Simulation summary

Compound, Symmetry, Method, Density of states within about 0.4 eV of the Fermi level [states/eV per atom], Spin polarisation near the Fermi level [%]
CoNiCuSi, F-43m, HISS, 0.269, -13.12